First-principles data

compound; space group; functional; result; experiment
CuTe5; Cmcm; rev-vdW-DF2; "density 6.68 g cm⁻³; decomposition energy ΔEd (compound minus competing phases) 52 meV per atom; N(EF) 0.48 per eV per atom"; -
titanium tin oxide TiSnO₄; Cmmm, #65; DFT-r2SCAN; "density 5.67 g cm⁻³; decomposition energy ΔEd (compound minus competing phases) 25 meV per atom; cohesive energy (E_coh) 5.79 eV per atom"; -
SeO2; Ama2; r2SCAN+rVV10; "density 4.42 g cm⁻³; cohesive energy (E_coh) 3.55 eV per atom"; SeO2 (downeyite, P42/mbc): density = 4.161 g/cm³ (X-ray)
silver thiophosphate; I-42m, #121; DFT-r2SCAN; "density 4.62 g cm⁻³; decomposition energy ΔEd (compound minus competing phases) 14 meV per atom; cohesive energy (E_coh) 3.23 eV per atom"; -
rhodium boride Rh₂B; P6₃/mmc, #194; DFT-r2SCAN; "density 10.43 g cm⁻³; cohesive energy (E_coh) 5.94 eV per atom; N(EF) 0.781 per eV per atom"; -
Hg₂AgTlAs₂Se₆; I-42m, #121; r2SCAN+rVV10; "density 6.77 g cm⁻³; decomposition energy ΔEd (compound minus competing phases) 9 meV per atom; cohesive energy (E_coh) 2.66 eV per atom"; -
Mn₂NTe; Cmcm, #63; DFT-r2SCAN; "density 5.66 g cm⁻³; decomposition energy ΔEd (compound minus competing phases) 89 meV per atom; cohesive energy (E_coh) 3.89 eV per atom; N(EF) 0.30 per eV per atom"; -
BiTlRh₂Zr₂Li₂; I-42d, #122; DFT-r2SCAN; "density 9.77 g cm⁻³; decomposition energy ΔEd (compound minus competing phases) 110 meV per atom; cohesive energy (E_coh) 4.29 eV per atom"; -